DFT results

At the r²SCAN+rVV10 level, PtSnCa2O6 in C2/m (remark: doubtful: it includes the strain energy of another functional's geometry) shows an energy of mixing from CaPtO3 and CaSnO3 in the Cmcm structure of 10.61 meV/atom.